First-principles data

FeTi (Pm-3m) | r²SCAN | compression modulus 205 GPa
diamond-cubic Ge | GFN1-xTB (tight binding) | compression modulus 69 GPa; vs experimental value: bulk modulus = 75 GPa (diamond, single crystal, adiabatic)